Simulation summary

| Formula | Symmetry | System | experiment | Method | Result |
|---|---|---|---|---|---|
| Ca3Ba2Si2N6 | C2/m, No. 12 | - | - | r2SCAN | computed least direct gap 2.39 eV |
| MgLa2GeO6 | R-3, No. 148 | Ru_i | - | the study of a defect (r²SCAN, against HSE06's band edges) | defect's formation energy in mid-gap, under the growth that favours it 6.32 eV; mid-gap cost of interstitial Ru from its element 6.32 eV |
| nickel gallium silicide Ni3Ga2Si4 | Immm, No. 71 | (101) facet, no spin | - | r2SCAN | work function 4.86 eV |
| tin vanadium oxide SnV2O7 | Pa-3, No. 205 | - | - | r²SCAN+U | net magnetic moment 0.00 μB/atom |
| barium fluoride BaF2 | P-62m, No. 189 | - | BaF2 (cubic fluorite, Fm-3m): band gap 11.0 eV | HSE06 | computed band gap 8.42 eV |
| HgCuTeI | Pmma, No. 51 | - | - | HSE06+D3 | volume 29.9 Å³/atom |
| CaFe2O4-type La2BaO4 (001) | - | - | - | r2SCAN | surface energy 0.66 J/m2 |
| potassium copper chloride K4CuCl5 | C2/m, No. 12 | - | - | r²SCANh | formation energy -1.91 eV/atom |